Simulation summary

At the PBEsol level, YLuN2 in P-3m1 (at 16 GPa) shows an atomic volume of 12.6 Å^3/atom.
According to MACE-MPA-0 (machine-learned potential), HfPr2N2S2 in No. 139 has an atomic volume of 18.4 Å^3/atom.
According to PBEsol, Pd4RhSc5 in No. 123 has an atomic volume of 17.1 Å^3/atom.
At the PBEsol level, ZnMg5STe5 in No. 156 shows an atomic volume of 30.5 Å^3/atom.